unmodified (10-10) surface of B4-type (wurtzite) ZnO, reaction Zn* + CH3OH(g) → Zn(OCH3)* + H* (on O) at a top Zn atom (originally bonded to 3 O), 1.34 nm² cell
functional: RPBE//r2SCAN+rVV10
remark: not checked against measurements; a state may be metastable
ΔE_uptake of the ligand: -0.67 eV

bcc Mo(001) / fcc Ir(001) junction, listed from the bottom up, matched at 10:13 surface cells, strained by up to 0.8%, each crystal's close-packed rows turned from the last one's by 15°
functional: r2SCAN + Landauer transport
remark: this method missed its lab check; an idealized interface; it has moments that may be an artifact
area-specific resistance: 1.41 fΩ m²
mean electron reflectance for upward incidence from the lower Mo: 61.2 %
average reflection probability R for electrons incident from the upper Ir side: 75.6 %
areal Landauer conductance: 0.4845 ×10¹⁵ S/m²

BaPt₂Cd₄ in P4₂/mnm, r2SCAN structure
functional: r2SCAN + Boltzmann transport with a constant mean free path
remark: not checked against measurements
orbital MR (B ⊥ I, Bλ = 100 T nm, three-axis average): 3.9 %
orbital MR (B ⊥ I, Bλ = 1000 T nm, three-axis average): 73 %
longitudinal orbital MR ratio [ρ(B) − ρ(0)]/ρ(0) at Bℓ = 100 T nm, three-axis mean: 1.4 %
longitudinal orbital MR ratio [ρ(B) − ρ(0)]/ρ(0) at Bℓ = 1000 T nm, three-axis mean: 24 %

a-InZnO (In:Zn = 1:5), O atom (neighbours Zn at 2.02 Å (which has 5 O), Zn at 2.05 Å (5 O), In at 2.20 Å (6 O), In at 2.26 Å (5 O)), defect-free, quenched sample 2
functional: r2SCAN ΔSCF
remark: not checked against measurements; a learned potential made the glass
ΔBE(O 1s) relative to the O mean in the defect-free film: -0.24 eV

gaseous MoMeF4⁻, triplet, anion of: tetrafluoro(methyl)molybdenum
functional: ωB97M-V//ωB97X-D3(BJ)
remark: the singlet is spin-contaminated, so the true gap is probably about twice this
ΔE_elec(singlet − triplet): 0.39 eV

gas-phase reaction ReBr → Re + Br
functional: a collision-limit estimate on CCSD(T)//PBE0-D3(BJ)
remark: not checked against measurements; a ground state's spin is unsure
upper bound on log10(k∞/s⁻¹) at 200 °C: -11.0
upper bound on log10(k∞/s⁻¹) at 300 °C: -6.6
upper bound on log10(k∞/s⁻¹) at 400 °C: -3.5

Cl⁺ fragment ion production via e⁻ + ZrCl₂(OH) → ZrCl(OH) + Cl⁺ + 2e⁻ in the gas phase
functional: ωB97M-V//ωB97X-D3(BJ)
remark: not checked against measurements; a ground state's spin is unsure
0 K thermochemical limit for the reaction: 18.38 eV

Gd-substituted m-phase Hf₀.₂₅Zr₀.₇₅O₂ (P21/c) with a Gd cation fraction of 12.5% and a compensating O-vacancy fraction of 3.12%, stress-free, one quasi-random Zr21Hf7Gd4O62 cell
functional: r2SCAN+rVV10
mean Bader charge on Gd atoms: 2.20 e
mean Bader charge on Zr atoms: 2.67 e
mean Bader charge on Hf atoms: 2.72 e
mean Bader charge on O atoms: -1.35 e

H⁺ fragment ion production via e⁻ + SnH(NH₂)₃ → Sn(NH₂)₃ + H⁺ + 2e⁻ in the gas phase
functional: ωB97M-V//ωB97X-D3(BJ)
remark: not checked against measurements
0 K thermochemical limit for the reaction: 16.44 eV

a free-standing (100) film of 7 cation layers cut from antipolar orthorhombic (Pbca) ZrO2, indexed on a 10.1 × 5.3 × 5.1 Å cell, bare
functional: one-shot HSE06 on r2SCAN+rVV10 orbitals and geometries
remark: not checked against measurements
surface energy (mean of both faces): 1.81 J m-2
excess energy over the monoclinic bulk crystal (space group P21/c): 485.8 meV per cation
relative energy of the parent bulk polymorph, referenced to bulk monoclinic P21/c: 54.5 meV per cation

polar dissociation of an isolated CoH(CO)₂ molecule to Co(CO)₂⁺ and H⁻ by electron impact
functional: B2GP-PLYP-D3(BJ)//ωB97X-D3(BJ)
remark: not checked against measurements
0 K thermochemical limit for the reaction: 8.48 eV

methylated amorphous SiO2 (a model of SiOCH), with 2.8 Si-CH3 and 1.4 OH per nm², reaction O-[C3H9Si]* + Ru(acac)2(CO)2 → O-Ru(acac)(CO)2* + [C3H9Si]acac (Ru(acac)2(CO)2 = bis(acetylacetonato)dicarbonylruthenium) at a full inhibitor layer of (dimethylamino)trimethylsilane (bound by SiMe3(NMe2) + H* → SiC3H9* + C2H7N; 0.7 per nm²), 1.45 nm² cell
functional: rev-vdW-DF2//r2SCAN+rVV10
remark: not checked against measurements; one patch of a glass that a learned potential made; the slab may have a lower form
ETS relative to the separated reactants: 2.58 eV
transition-state energy relative to the adsorbed state: 3.49 eV
energy change of reaction from isolated reactants to adsorbed products: 1.97 eV
E(separated products) − E(separated reactants): 1.88 eV